First-principles data

| Compound | Symmetry | System | Method | Remark | Result |
|---|---|---|---|---|---|
| Bi adatom on single-layer 1T-SnS2 | - | - | HSE06+D3(BJ)//r²SCAN+rVV10 | the same calculation in r2SCAN+rVV10 missed its lab check on metal adatoms; the program warned about an electronic state; may depend on the cell and k-mesh | adsorption energy referenced to the isolated gas-phase atom (negative if bound) -1.098 eV |
| fluorinated (-111) surface of monoclinic ZrO2 with 18.0 F atoms per nm² | - | ligand transfer F* + CCl4 → Cl* + CFCl3, which hands Cl to a top Zr atom (originally bonded to 5 F and 3 O), surface area of 1.33 nm² per cell | rev-vdW-DF2//r²SCAN+rVV10 | r2SCAN+rVV10 missed its lab check on barriers; other bonds change too; the product has a lower form; the saddle may be that of another motion; the starting site has a lower form; the surface is metastable, as it has a lower form | effective barrier including desorption, defined as the largest rise from any state to a later state 1.36 eV |
| HfZrO4 (HZO) | #7 | vacancy-W pair (V_O–W_Hf), polar orthorhombic phase, Hf and Zr in alternate (001) planes, charge -1, spin 1/2, on the O site with 1 Hf and 2 Zr at a mean 2.11 Å, about C1 symmetry, nucleus: W with 5 O at 2.02 to 2.28 Å and 1 Zr at 2.81 Å, part of the defect and with the most spin | hybrid DFT (HSE06) | this charge is never the stable one; the ground state is unsure | Voronoi spin population of the atom 0.838 electrons; site-projected net spin of s character (PAW sphere) 0.055 electrons; spin-up minus spin-down p occupation in the atom's PAW sphere 0.001 electrons; integrated d spin density inside the atomic PAW sphere 0.741 electrons |
| diamond cubic Si | Fd-3m | Sn on Si's site next to interstitial Co, charge +1, spin 1, about C2v symmetry, nucleus: Sn with 4 Si at 2.52 to 2.57 Å and 1 Co at 2.85 Å, part of the defect, 2.85 Å from the atom with the most spin | DD-PBE0 on HSE06 geometries | - | Voronoi spin population of the atom -0.006 electrons |
| clean GaAs(110) | - | F atom (bonded to W; one of 6 alike) of intact adsorbed WF6, adsorption density 0.74 nm⁻² | HSE06 ΔSCF on r²SCAN+rVV10 geometries | not checked against measurements; less sure, as electrons probably drifted into a level that the hole pulls down | F 1s binding energy shift relative to F bonded to W in gas-phase WF6 -3.38 eV |
| otherwise bare Ge(001)-(2×1) | - | reaction NH* → N* + H* (decomposition of an adsorbed fragment; the group's H moves to a surface Ge atom that is two bonds from its site) bridging the two atoms of one dimer (Ge and Ge), A = 2.56 nm² per surface cell | RPBE//r²SCAN+rVV10 | not checked against measurements; a state with two lone dangling bonds may have a lower, spin-polarized form; other bonds change too; the surface rearranged as it relaxed | reaction energy (negative = exothermic) 0.73 eV |
| amorphous 1:1:2 indium-gallium-zinc oxide | - | O atom (bonded to 1 In, 1 Ga and 2 Zn; 2.81 Å from the defect) at an O vacancy (charge 0; the missing O was bonded to 1 In and 2 Zn; nearest metals Zn at 1.6 Å, Zn at 1.6 Å, In at 2.1 Å, Zn at 2.8 Å and In at 3.0 Å) | HSE06 on r²SCAN geometries | such values missed their lab check; a learned potential made the glass; the sign means little, as η is near 1 | C_Q (e²qQ/h) of ¹⁷O -3.56 MHz |
| reaction TiCpCl3* → TiCl3* + (Cp)* on Al-terminated Al3Ti(110) precovered with 7.1 CH3 per nm² | - | in-plane cell area 1.4 nm² | optB88-vdW//rev-vdW-DF2 | the same calculation in rev-vdW-DF2 missed its lab check on clean surfaces' barriers; the layer has a lower arrangement that the search missed; the program warned about an electronic state; the layer rearranges into a lower form than its reference; the search may have missed a lower arrangement of the layer; the layer is metastable; only an estimate, as no saddle converged; it binds differently on the clean surface; the clean surface's value is doubtful | transition-state destabilisation relative to the clean surface, both energies referenced to the gas (positive = less stable) 3.53 eV |
| bilayer of GaSe-type Ga2SSe (Se-Ga-Ga-S from the bottom) on SnS2 in AbC CbbC stacking | - | sites labeled bottom to top, uppercase for anions and lowercase for cations, strained to the same lattice parameter | optB86b-vdW | not checked against measurements | electrostatic potential of the top vacuum region relative to the bottom one -218.3 mV |
| MeOH adsorbed on α-cristobalite SiO2(101) with 4.9 NH2 per nm² | - | non-dissociative adsorption, θ = 0.61 nm⁻² | HSE06-D3//r²SCAN+rVV10 | not checked against measurements; the surface is metastable, as it has a lower form | adsorption energy E_ads (negative = exothermic) -0.59 eV |
| Nd-doped antipolar orthorhombic Pbca ZrO2 with 6.25% Nd on the cation sites and 1.56% charge-compensating O vacancies on the O sites | - | lattice-matched to the polar phase's (001) plane under -2% biaxial strain, own minimum-energy orientation, cation disorder from a single Zr30Nd2O63 SQS | DFT (LDA) | not checked against measurements | minimum pseudocubic lattice parameter 4.938 Å; intermediate pseudocubic lattice parameter 5.129 Å; long-axis lattice parameter of the pseudocubic cell 5.242 Å |
| 5-atom cobalt cluster supported on β-Si3N4(10-10) bearing 4.5 NH2 and 4.5 NH per square nanometre | - | putative global minimum, unreacted with the surface | DFT-PBEsol | the same calculation in r2SCAN+rVV10 missed its lab check; may include a change of the surface itself; an atom lies within the surface; rests on an intact structure that is metastable against reacting with the surface | energy required to detach a single atom from the cluster onto the bare surface as an isolated adatom 3.16 eV |
| amorphous InGaZnO4 with 6.9 OH per nm² | - | band of the C-C stretch of CH3 bonded to C (mixed with the rock of CH3 bonded to C; the higher in wavenumber of 2 such; one mode per cell) at the reacting site after the step O-AlMe(OiPr)* + H2O → O-Al(OH)(OiPr)* + CH4 (earlier: AlMe2(OiPr) monomer binds at O-H and loses Me as CH4), 1.2 nm² cell | DFT-PBEsol | one small patch, and a learned potential made the glass; the product may have lower forms | bond length averaged over the stretching bonds 1.514 Å |
| in-diffusion of C at Ni-terminated δ-Ni2Si(100) | - | axes b < a < c, 1.9 C atoms/nm², from its most stable site up to 2.15 Å deep to that 2.15 to 4.3 Å deep | r²SCAN+rVV10 on rescaled rev-vdW-DF2 geometries | not checked against measurements; the saddle leads to a state with a displaced host atom | energy barrier for the entire pathway, neglecting zero-point vibrational energy 1.70 eV |
| amorphous oxide of Ga and Zn in the atomic ratio 2:1 | - | O atom (bonded to 2 Ga and 1 Zn; 2.68 Å from the defect) at an O vacancy with two H 3.4 and 5.8 Å away (charge +2; as one H on metal and a hydroxyl; the missing O was bonded to 2 Ga and 1 Zn; the metals nearest to the vacant site are Ga at 1.7 Å, Ga at 2.0 Å, Zn at 2.2 Å, Ga at 3.3 Å and Zn at 3.4 Å) | DFT (r2SCAN) | not checked against measurements; a learned potential made the glass; includes a lasting rearrangement of the glass; without the cell's charged background, about 0.2 eV higher per unit of positive charge; with the core hole its sign may differ | initial-state O 1s binding energy relative to the average for oxygen in the defect-free film 0.22 eV; ΔEB(O 1s, initial state) with respect to the same site in the defect-free cell 0.11 eV |
| Ti3SiC2 (titanium silicon carbide) | #194 | substitutional Ca impurity at the Ti site, most stable of the symmetry-inequivalent sites | DFT (r2SCAN) | - | partial charge on calcium from Bader analysis 1.30 e; Ca magnetic moment 0 μB; defect relaxation volume 12.4 Å^3; shortest Ca-C interatomic distance 2.44 Å; shortest Ca-Si interatomic distance 2.89 Å; shortest Ca-Ti interatomic distance 3.14 Å |
| ligand-exchange pathway from Pt(CH2CHCH2)2 + SiCl(CH3)3 to Pt(CH2CHCH2)Cl + Si(CH2CHCH2)(CH3)3 in the gas phase | - | - | ωB97M-V//ωB97X-D3(BJ) | - | Eckart tunneling coefficient of the highest-lying transition state at 100 °C 1; Eckart tunneling coefficient of the highest-lying transition state at 200 °C 1; Eckart tunneling coefficient of the highest-lying transition state at 300 °C 1; Eckart tunneling coefficient of the highest-lying transition state at 400 °C 1 |
| 3C-SiC | F-43m | B on C's site next to interstitial H, 3C polytype, charge +1, spin 1/2, about C2v symmetry, nucleus: B with 1 H at 1.18 Å and 4 Si at 2.01 to 2.03 Å, part of the defect and with the most spin | r²SCAN on HSE06 geometries | probably depends on the cell's size; in a test radical the isotropic part was over 25% off the all-electron value | isotropic hyperfine parameter a for ¹¹B 21.1 MHz; ¹¹B anisotropic hyperfine constant b (A∥ = a + 2b) 14.8 MHz |
| amorphous oxide of In and Ga in the atomic ratio 3:1 | - | O atom (bonded to 1 In and 2 Ga at 1.87 to 2.09 Å), quenched structure 6, no defects | r²SCAN with semicore states | such values missed their lab check; a learned potential made the glass | C_Q (e²qQ/h) of ¹⁷O 5.56 MHz |
| amorphous 1:4:1 indium-gallium-zinc oxide | - | In atom (with a share of the trapped electrons; neighbours O at 2.07, 2.10, 2.11 and 2.21 Å; nearest metal Ga at 2.61 Å; 4.79 Å from the defect) at interstitial H (charge -1; as a hydroxyl; nearest metals Ga at 2.5 Å, Ga at 2.6 Å, In at 2.8 Å, Ga at 2.8 Å and Ga at 3.6 Å) | r²SCAN ΔSCF | not checked against measurements; a learned potential made the glass; metals trap two of the electrons, and in HSE06 such forms are almost never as stable as charge +1; without the cell's charged background, about 0.2 eV higher per unit of positive charge | In 3d XPS binding energy shift vs. the mean over In atoms in the defect-free film -0.16 eV |
| slab model of the orthorhombic Pca21 HfO2 (001) surface (free-standing, 6 cation layers) | - | c-polar, 1×2 cell, 2 OH⁻ on the +P face and 2 H⁺ on the −P face, 1 Al-for-Hf and 1 F-for-O per 52 Å² cell, dopants in the surface cation layer at the +P end | r²SCAN+rVV10 | this method missed its lab check; includes a rearrangement of a face with the dopants in the middle | dopant segregation energy referenced to the central layers of the film (negative values favour segregation) -1.001 eV per Al |
| single O atom inserted into amorphous Ru46W28N26 | - | average over simulation cells, without tunneling correction | PBEsol + harmonic transition-state theory on rescaled r²SCAN geometries and vibrations | not checked against measurements; the glass itself settled at a site, which makes this unsure; a most stable site has a host atom moved to another place, and a lower one may have been missed; leaves out a cell with no converged saddle; for H in metallic glasses such barriers are mostly above the measured ones; a learned potential made the glass; may be off by several orders of magnitude | log₁₀ D (D in m²/s) at 25 °C -44.7; log₁₀ D (D in m²/s) at 100 °C -37.0; log₁₀ D (D in m²/s) at 400 °C -23.5 |
| diamond(111):H at full coverage (one H per topmost C atom) | - | ordered monolayer of the alkene C14H28 (C-H* + R-CH=CH2 → C-CH2CH2R*, R = dodecyl), 4.56 × 10¹⁴ molecules/cm², 1 per cell | r²SCAN+rVV10 on rev-vdW-DF2 geometries | this kind of calculation missed its lab check; such changes were mostly too negative | surface-dipole contribution to the work function change on coating (vacuum-level step, no band bending) -0.40 eV |
| 2H-WSe2 (P63/mmc) containing 2.0×10²¹ cm⁻³ substitutional Cl_Se defects (6.25% of Se sites) | - | non-SOC calculation, bulk layered phase, ordered array of charge-neutral dopants, undoped lattice constants from r2SCAN+rVV10 | TASK on r²SCAN+rVV10 geometries | not checked against measurements | doping-induced conduction band edge shift ΔEc for the lowest split level (majority spin) -0.570 eV; spectral weight of the lowest level arising from conduction-band-edge splitting in the majority-spin channel 15 %; doping-induced conduction band edge shift ΔEc for the second split level from the bottom (majority spin) -0.170 eV; majority-spin spectral weight of the second-lowest split conduction-band-edge level 50 %; ΔE on doping of the third-lowest level into which the CB edge splits, majority spin -0.098 eV; spectral weight of level 3 (third-lowest in energy) of the split conduction band edge, majority spin 11 % |
| reaction of WH3F3 with H2 to form WH4F2 and HF in the gas phase | - | - | transition-state theory with Eckart tunneling on ωB97M-V//ωB97X-D3(BJ) | this method missed its lab check on rates | log10 P_rxn (per collision, T = 100 °C, high-pressure limit) -19.4; log10 P_rxn (per collision, T = 200 °C, high-pressure limit) -16.1; log10 P_rxn (per collision, T = 300 °C, high-pressure limit) -13.9; log10 P_rxn (per collision, T = 400 °C, high-pressure limit) -12.4 |
| gaseous ZnCl(hfac) | - | name: chloro(hexafluoroacetylacetonato)zinc | G0W0@ωB97X-D3(BJ)//ωB97X-D3(BJ) | not checked against measurements | binding energy of occupied level 20, counted from the highest, with levels of like energy grouped 18.4 eV; binding energy of occupied level 21, counted from the highest, with levels of like energy grouped 19.0 eV; binding energy of occupied level 22, counted from the highest, with levels of like energy grouped 19.5 eV; binding energy of occupied level 23, counted from the highest, with levels of like energy grouped 19.6 eV; binding energy of occupied level 24, counted from the highest, with levels of like energy grouped 21.0 eV; binding energy of occupied level 25, counted from the highest, with levels of like energy grouped 21.7 eV |
| gaseous C2H5F | - | name: fluoroethane | binary-encounter-Bethe (BEB) theory on G0W0 levels//ωB97X-D3(BJ) | not checked against measurements | total cross section for ionization by electron impact at 200 eV 5.61 Å²; total cross section for ionization by electron impact at 500 eV 3.45 Å²; total cross section for ionization by electron impact at 1000 eV 2.13 Å² |
| slab model of the orthorhombic Pca21 Hf0.5Zr0.5O2 (001) surface (free-standing, 6 cation layers) | - | P along c, Hf/Zr alternating planes, 1×2, +P face capped with 2 OH⁻ and −P face with 2 H⁺, 1×Ba_Hf and 1×V_O per 53 Å² cell, dopants in the topmost cation layer at the H⁺-capped −P face | r²SCAN on r²SCAN+rVV10 geometries | not checked against measurements; sensitive to the arrangement of H | dopant-induced shift in the vacuum-level step ΔE_vac (P+ surface minus P− surface) -0.53 eV |
| [Mg(C6H5O2)(H2O)4]⁺(aq) = [Mg(C6H4O2)(H2O)4](aq) + H⁺(aq) | - | ligand, in any protonation state: catecholate | PBE0-D3(BJ)/SMD//B3LYP-D4 with no outer waters and a literature proton hydration energy | the same calculation in ωB97M-V/SMD missed its lab check; the method's mean absolute error on like measurements is 4.1 log units | ionisation constant pKa at 25 °C 10.1 |
| freestanding HfO2 membrane with (210) faces and 8 cation layers, derived from the antipolar orthorhombic Pbca polymorph | - | indexed with a = 10.0 Å, b = 5.2 Å, c = 5.0 Å, coverage of 3 H2O per 73 Å² on each surface | r²SCAN+rVV10 | not checked against measurements | mean cation Bader charge QB in cation layer 1 from the surface, averaged over the upper and lower faces 2.64 e; mean cation Bader charge QB in cation layer 2 from the surface, averaged over the upper and lower faces 2.67 e; mean cation Bader charge QB in cation layer 3 from the surface, averaged over the upper and lower faces 2.66 e; mean cation Bader charge QB in cation layer 4 from the surface, averaged over the upper and lower faces 2.66 e |
| Ta(110) + 13.0 Cl/nm² (adsorbed on the bare surface) | - | removal of one surface atom as TaCl3(g), surface area of 0.92 nm² per cell | r²SCAN+rVV10 | not checked against measurements; an upper bound | energy required for removal at the least strongly held site found, any ligands being taken from the surface 2.74 eV |
| complex of one oxygen vacancy and 2 fluorine atoms near the interface of orthorhombic-phase HfO2(100) on amorphous SiO2 | - | 0.7 Å beyond interface 1, inside orthorhombic HfO2 | hybrid DFT (HSE06) | one site in one model; includes a wider rearrangement of the stack; involves a charge at which the stack's own anions bond to each other; this method missed its lab check | (+2/+1) charge transition level above the VBM of orthorhombic HfO2 1.71 eV |